First-principles data

Within PBEsol, BVSi2 [R3m, rhombohedral] is found to have a N(E) within ~0.2 eV of E_F of 0.448 states/eV per atom and an average v_F of 4.665 10⁵ m/s.

Sc2RuAlO6 [C2/m, monoclinic] (P = 12 GPa) was studied in PBE, where its N(E) within ~0.2 eV of E_F equals 0.311 states/eV per atom.

Within r²SCAN+rVV10, IrNi3Ge2Si2 [Pm] is found to have a N(E) within ~0.2 eV of E_F of 0.266 states/eV per atom.

Within r²SCAN, MoRuN2 [Pnnm, orthorhombic] is found to have a N(E) within ~0.2 eV of E_F of 0.720 states/eV per atom.

Ni2AuGe [Fm-3m, cubic] (P = 3 GPa) was studied in r²SCAN, where its N(E) within ~0.2 eV of E_F equals 0.514 states/eV per atom and its average v_F equals 6.542 10⁵ m/s.

Co2AgCu [P2/m] (+2.25% biaxial strain in the (001) plane, other dimensions held) was studied in PBEsol, where its N(E) within ~0.2 eV of E_F equals 1.093 states/eV per atom, its average v_F equals 2.848 10⁵ m/s, its degree of spin polarisation around E_F equals -71.61 %, its largest atomic spin magnetic moment equals 1.722 μ_B, its strain energy equals 15.78 meV per atom and its average of the two in-plane principal stresses (tension taken as positive) equals 8.733 GPa.

Within WC, CaMoO2S [P4/mmm, tetragonal] is found to have a N(E) within ~0.2 eV of E_F of 0.473 states/eV per atom.

VIrSi2 [Pmc21, orthorhombic] (under biaxial strain of -3% in the (001) plane) was studied in LDA+SOC, where its N(E) within ~0.2 eV of E_F equals 0.594 states/eV per atom.

LiCa2InO4 [P4/mmm, tetragonal] was studied in PBE+rVV10L, where its N(E) within ~0.2 eV of E_F equals 0.118 states/eV per atom.

Within PBEsol+U, TiWO5 [Amm2, orthorhombic] ((010) in-plane biaxial strain of +2.4%, no out-of-plane cell relaxation) (remark: doubtful) is found to have a N(E) within ~0.2 eV of E_F of 0.086 states/eV per atom.

MoSbI [P-6m2, hexagonal] (in the unit cell of MoAsI) was studied in LDA, where its N(E) within ~0.2 eV of E_F equals 0.864 states/eV per atom.

Within WC, Ti2WNbRu4 [Pmmm, orthorhombic] is found to have a N(E) within ~0.2 eV of E_F of 0.871 states/eV per atom.

ZrVSi2 [Pmc21] was studied in PBE, where its N(E) within ~0.2 eV of E_F equals 0.669 states/eV per atom.

Within PBEsol, LaIrGe [I41md] (+0.8% uniaxial strain along [001]) is found to have a N(E) within ~0.2 eV of E_F of 0.538 states/eV per atom, a strain energy of 0.664 meV per atom and a uniaxial tensile stress (negative in compression) of 0.664 GPa.

Ca2BiTaO6 [P4/mmm, tetragonal] (P = 12 GPa) was studied in r²SCAN, where its N(E) within ~0.2 eV of E_F equals 0.126 states/eV per atom.

Within PBEsol, Hf3Zr2CN4 [R3m, rhombohedral] (under biaxial strain of -1% in the (10-10) plane) is found to have a N(E) within ~0.2 eV of E_F of 0.298 states/eV per atom, a strain energy of 3.835 meV per atom and an average of the two in-plane principal stresses (tension taken as positive) of -5.294 GPa.

Within vdW-DF-cx, NbMoTe4 [P-6m2, hexagonal] is found to have a N(E) within ~0.2 eV of E_F of 0.568 states/eV per atom.

TaSi3Ge4 [P-43m] was studied in revTPSS, where its N(E) within ~0.2 eV of E_F equals 0.447 states/eV per atom.

AuAg2In [Fm-3m, cubic] (P = 12 GPa) was studied in SCAN, where its N(E) within ~0.2 eV of E_F equals 0.242 states/eV per atom and its average v_F equals 14.42 10⁵ m/s.

CdTiO2Se [P4/mmm] was studied in optB86b-vdW, where its N(E) within ~0.2 eV of E_F equals 0.162 states/eV per atom.

InB3N4 [P-6m2, hexagonal] was studied in rVV10 (remark: doubtful), where its N(E) within ~0.2 eV of E_F equals 0.136 states/eV per atom.

Within PBE, RuCoPdSi6 [Imm2, orthorhombic] is found to have a N(E) within ~0.2 eV of E_F of 0.208 states/eV per atom.

TaWCN [Pmm2] was studied in PBE, where its N(E) within ~0.2 eV of E_F equals 0.091 states/eV per atom.

ordered W0.5Mo0.5Pt [Pm, monoclinic] was studied in PBEsol, where its N(E) within ~0.2 eV of E_F equals 0.742 states/eV per atom.